First-principles data

PdTa2O6 (space group P-421m) by SevenNet-0 (machine-learned potential) => volume per atom 12.3 Å³/atom
Sc<sub>2</sub>FeVO<sub>6</sub> (space group #146) by MACE-MPA-0 (machine-learned potential) (remark: without LO-TO splitting) => highest optical phonon frequency at Γ 543 1/cm
Fe<sub>6</sub>Co<sub>2</sub>PdNi (space group #99) by MACE-MPA-0 (machine-learned potential) => min. optical phonon freq. at Γ (imag. as negative) 75.46 1/cm
LiNbO3-type zinc metatitanate (space group #161) by hybrid DFT (HSE06) => a 5.088 Å, c-axis length 13.73 Å, ρ<sub>calc</sub> 5.217 g/cc, average distance from each atom to its closest neighbor 1.887 Å, minimum distance from Zn to its nearest neighbors 2.025 Å, maximum distance from Zn to its first-shell neighbors 2.245 Å [experiment: a = 5.095, c = 13.718 Å (LiNbO3 type); ZnTiO3 (R-3): density 5.12 g/cm³ (298 K)]